Computed values

## OH-terminated amorphous Ta2O5 (4.7 OH nm⁻²), reaction Mo(MeCp)(CO)2(NO) → Mo(CO)2(NO)* + MeCp* (Mo(MeCp)(CO)2(NO) = dicarbonyl(methylcyclopentadienyl)(nitrosyl)molybdenum), 1.27 nm² surface unit cell
rev-vdW-DF2//r2SCAN+rVV10 results
remark: not checked against measurements; one patch of a glass that a learned potential made; the slab has a lower form
reaction energy to the adsorbed products relative to the separated reactants (annealed surface): -0.10 eV

## OH-terminated amorphous HfO2 (6.7 OH nm⁻²), reaction O-H* + GaCl3 → O-GaCl2* + HCl at a full inhibitor layer of (dimethylamino)trimethylsilane (bound by SiMe3(NMe2) + H* → SiC3H9* + C2H7N; 2.5 per nm²), 1.19 nm² surface unit cell
ωB97M-V//r2SCAN+rVV10 results
remark: not checked against measurements; one patch of a glass that a learned potential made
net reaction energy with reactants and products at infinite separation: -0.62 eV

## Mo(110) + (2×1)-O(3-fold hollow) at θ = 1/2, reaction Ru(EtCp)2 → Ru(EtCp)* + EtCp* (Ru(EtCp)2 = bis(ethylcyclopentadienyl)ruthenium), 1.12 nm² surface unit cell
optB88-vdW//r2SCAN+rVV10 results
remark: not checked against measurements
reaction energy to the adsorbed products relative to the separated reactants (annealed surface): -0.80 eV

## bare Ru(0001), reaction [C4H9S]* + Al(iBu)3 → iBu* + [C4H9S]Al(iBu)2 (Al(iBu)3 = triisobutylaluminium) at a full inhibitor layer of butanethiol (bound by BuSH → C4H9S* + ½ H2; 5.7 per nm²), less one molecule per cell,, 1.57 nm² cell
r2SCAN+rVV10 results
remark: not checked against measurements
E(adsorbed products) − E(separated reactants): 0.96 eV

## amorphous Al2O3 with adsorbed O-Ru(C6H6)(chd·H)* (OH density 7.2 per nm²) from the addition of Ru(C6H6)(chd) to O-H* with no gas-phase byproduct, reaction Ru(C6H6)(chd·H)* + H2 → RuH(C6H6)* + chd·H2, 1.11 nm² surface unit cell
optB88-vdW//r2SCAN+rVV10 results
remark: not checked against measurements; one patch of a glass that a learned potential made; the slab has a lower form
E(adsorbed products) − E(separated reactants): 0.44 eV
net reaction energy with reactants and products at infinite separation: 1.52 eV
energy cost of desorbing the volatile by-product: 1.08 eV

## clean W(110), reaction [C4H9S]* + MoCl5 → Cl* + [C4H9S]MoCl4 at a full inhibitor layer of butanethiol (bound by BuSH → C4H9S* + ½ H2; 6.1 per nm²), 1.48 nm² surface unit cell
optB88-vdW//r2SCAN+rVV10 results
remark: not checked against measurements; other bonds change too
E(adsorbed products) − E(separated reactants): 0.47 eV

## H-terminated Si(110) (one H per top-layer Si atom), reaction Si-H* + HfCl4 → Si-Cl* + HfHCl3, 1.25 nm² surface unit cell
rev-vdW-DF2//r2SCAN+rVV10 results
remark: not checked against measurements
E(adsorbed products) − E(separated reactants): 0.71 eV
net reaction energy with reactants and products at infinite separation: 1.13 eV
energy cost of desorbing the volatile by-product: 0.41 eV

## clean Cu(111), reaction Ru(tmm)(CO)3 → Ru(tmm)(CO)2* + CO* (Ru(tmm)(CO)3 = tricarbonyl(trimethylenemethane)ruthenium) at a full inhibitor layer of thiophene (bound by thiophene → C4H3S* + ½ H2; 4.7 per nm²), less one molecule per cell,, 1.48 nm² surface unit cell
rev-vdW-DF2//r2SCAN+rVV10 results
remark: not checked against measurements; the inhibitors move aside, over an unknown barrier
E(adsorbed products) − E(separated reactants): 0.05 eV